DFT results

A neutral Y vacancy in YScO3 in Pnma (Y-rich) was studied in DFT (r2SCAN), where its formation energy of the unrelaxed defect equals 15.40 eV and its ΔM_net equals 1 μB.

In the lab, Sb (rhombohedral, R-3m) shows a work function of 4.55 eV. A (210) slab of simple cubic elemental antimony (top layer Sb, then Sb) was studied in r2SCAN+rVV10, where its workfunction equals 4.35 eV.

A neutral vacant sulfur site in Ag2BaGeS4 in I-42m, no. 121 (S-rich) was studied in DFT (r2SCAN), where its defect formation energy equals 1.90 eV.

The hydrogen interstitial in CaCuN in P42/mmc, no. 131 (in the growth that favours it most) was studied in r2SCAN with HSE06 band edges, where its defect formation energy at the valence band maximum (q = +1) equals 0.40 eV and its defect formation energy at the valence band maximum (q = -1) equals 2.45 eV.

Within hybrid DFT (HSE06), the (001) surface of Ba2Ta6O15(TeO3)2 in C2/m (ending in half a plane of O over Ba, from the bulk band edges) is found to have an EA of 2.35 eV.

Within DFT (r2SCAN), a (001) slab of As8Au3Nd10O10 in I4/m, no. 87 (top layer 4 Nd, then 10 O) is found to have a workfunction of 3.07 eV.

GdLuO3 in Pnma, no. 62 was studied in DFT (r2SCAN), where its convex hull distance ΔE_hull equals 46 meV atom⁻¹, its cohesive energy Ec equals 7.12 eV atom⁻¹ and its D_calc equals 9.19 g/cm^3.

The hydrogen interstitial in Ge3Si13 in P1, no. 1 was studied in r2SCAN with HSE06 band edges, where its 0–0 transition energy for electron capture starting from charge state 0 equals 0.63 eV and its lattice reorganization energy λ (e⁻ capture, initial q = 0) equals 0.65 eV.

Within r2SCAN with HSE06 band edges, F on O's site in ZnGaAlO4 in Imma (site 8h at 0 0.03 0.24) is found to have a (0/1+) CTL above the VBM of 5.05 eV and a (0/1+) CTL below the CBM of 0.05 eV.

Within DFT (r2SCAN), the (001) surface of TlCu4Se3 in P4/mmm (ending in half a plane of Tl over Se) is found to have an outward relaxation of surface Tl atoms relative to the slab center of -0.50 angstrom.

A strontium substitutional on rubidium in I5Rb3Tl2 in C2/m, no. 12 (site 4i at 0.2 0 0.8) was studied in r2SCAN+rVV10 with HSE06 band edges (remark: further charges may be stable), where its emission FWHM at room temperature for hole capture in charge state 0 equals 0.53 eV.

Within DFT (r2SCAN), a (10-14) slab of AgAsSe2 in R-3m, no. 166 (top layer AgAsSe2, then AgAsSe2, from the bulk band edges) is found to have an EA of 4.28 eV.

Within hybrid DFT (HSE06), a pair made of a nitrogen substitutional on oxygen and the fluorine interstitial in baddeleyite (zirconium(IV) oxide) (remark: N_O–F_i can rearrange into a lower defect; F_i can rearrange into a lower defect) is found to have a binding energy (N_O[1-] + F_i[1-] -> (N_O–F_i)[2-], > 0 is attractive) of -0.10 eV.

The (001) surface of Fe3Co4Ge in P4/mmm (ending in half a plane of FeGe over 2 Co) was studied in DFT (r2SCAN), where its local moment on the iron atoms nearest the surface equals 3.13 μB and its local moment on the cobalt atoms nearest the surface equals 1.86 μB.

The (0001) surface of Rb3V2Br9 in P63/mmc (ending in Rb over 3 Br) was studied in r2SCAN+U+rVV10, where its tensile surface stress τ averaged over in-plane directions equals 0.0 N/m.

A (100) slab of LaMnSi2 in Cmcm, no. 63 (top layer LaMnSi2, then LaMnSi2) was studied in DFT (r2SCAN), where its tensile surface stress τ averaged over in-plane directions equals 1.1 N/m.

The (01-12) surface of LaFe3(BO3)4 in R32 (ending in half a plane of O over FeB, half a plane of O and O) was studied in r2SCAN+U, where its outward relaxation of surface O atoms relative to the slab center equals -0.26 angstrom.

Within r2SCAN with HSE06 band edges, Sr vacancy in Sr3ZnPtO6 in R-3c (remark: further charges may be stable) is found to have an unpaired electron number in the q = -1 state of 1 and an unpaired electron number in the q = -2 state of 0.00.

Within r2SCAN+rVV10, a (001) slab of Ba2Ge2Te5 in Pna21, no. 33 (top layer half a plane of Te, then Te and Ge, from the bulk band edges) is found to have a VBM depth below vacuum of 5.58 eV.

Within DFT (r2SCAN), a (110) slab of HfSi2Zr2 in P4/mbm, no. 127 (top layer half a plane of Si, then Zr and, on the other side, top layer half a plane of Si, then Zr2Si2) is found to have an avg. surface energy γs of 2.26 J/m2 and a mean tensile surface stress τ (in-plane average) of 1.9 N/m.

Within r2SCAN+U, the (111) surface of Na2Mn(SO4)2 in C2/c (ending in Na over O, from the bulk band edges) is found to have an EA of 0.46 eV.

The zinc interstitial in ceria (ceric oxide) in Fm-3m, no. 225 was studied in DD-RSH-CAM (remark: further charges may be stable), where its (1+/2+) CTL above the VBM equals 3.12 eV and its (1+/2+) CTL below the CBM equals 1.82 eV.

Within DFT (r2SCAN), the (100) surface of Co4SnSb12 in Im-3 (ending in 2 Sb over 2 Sb and 4 Co and, on the other side, ending in SnSb4 over 2 Sb) is found to have an avg. surface energy γs of 0.71 J/m2 and a mean tensile surface stress τ (in-plane average) of 1.0 N/m.

A nitrogen substitutional on sulfur in GeS3Si in P21/c, no. 14 (site 4e at 0.22 0.53 0.44) was studied in r2SCAN+rVV10 with HSE06 band edges, where its (1-/0) CTL above the VBM equals 0.99 eV and its (1-/0) CTL below the CBM equals 1.91 eV.

Within r2SCAN+rVV10 with HSE06 band edges, a nitrogen substitutional on selenium in Se3SiSn in P21/c, no. 14 (site 4e at 0.51 0.72 0.81) (remark: further charges may be stable) is found to have an unpaired electron number in the q = 0 state of 1 and an unpaired electron number in the q = -1 state of 0.00.

A (100) slab of B2 RhTi (top layer half a plane of Rh, then Ti) was studied in DFT (r2SCAN), where its tensile surface stress τ averaged over in-plane directions equals 1.8 N/m.

Within DFT (r2SCAN), a pair made of a fluorine substitutional on oxygen and a fluorine substitutional on oxygen in cubic yttrium sesquioxide in Ia-3, no. 206 is found to have a metastable (1+/2+) CTL above the VBM of 3.96 eV and a metastable (0/1+) CTL above the VBM of 3.87 eV.

The (11-1) surface of Sr2NbMoO6 in C2/m (ending in Sr2O2 over O and, on the other side, ending in O over NbMoO2) was studied in r2SCAN+U, where its avg. surface energy γs equals 1.31 J/m2, its occupied surface-state energy referenced to the valence band top equals 0.51 eV, its E_CBM − ESS (lowest unoccupied surface state) equals 0.14 eV and its mean tensile surface stress τ (in-plane average) equals 1.1 N/m.

C on O's site next to Zr on Si's site in alpha-quartz SiO2 in P3221 was studied in hybrid DFT (HSE06) (remark: C_O–Zr_Si(+2) may not be converged; the host may rearrange around C_O–Zr_Si(+1)), where its (1+/2+) CTL above the VBM equals 2.42 eV and its (1+/2+) CTL below the CBM equals 5.36 eV.

Within hybrid DFT (HSE06), a nitrogen substitutional on oxygen in rhombohedral lanthanum aluminium oxide (remark: further charges may be stable) is found to have a 0–0 transition energy for electron capture starting from charge state 0 of 3.47 eV, a lattice reorganization energy λ (e⁻ capture, initial q = 0) of 1.06 eV, a ⟨ħω⟩ (e⁻ capture, initial q = 0) of 63 meV, a HR factor S, lower limit (e⁻ capture, charge state 0) of 16.7, a configuration-coordinate crossing-point barrier for electron capture by the 0 charge state of 1.38 eV and an emission maximum assuming radiative electron capture by a center of charge 0 of 2.41 eV.

Within r2SCAN+rVV10, Ce2I2Si in P-3m1, no. 164 is found to have a magnetic moment of 0.00 Bohr magnetons per atom.

A vacant sulfur site in Ag2CdS3SeSn in Cm, no. 8 (site 4b at 0.37 0.26 0.24, in the growth that favours it most) was studied in r2SCAN+rVV10 with HSE06 band edges (remark: further charges may be stable), where its defect formation energy with EF halfway between the VBM and CBM equals 1.62 eV.